Simulation summary

With DFT (r2SCAN), we obtain for a Mg dopant on a Si site in zinc-blende GeSi (ordered configuration, charge state 0, spin S = 2/2) (remark: rough, as its electronic state depends on the k-points) a distance of the magnesium atom from its nominal lattice position of 0.01 Å.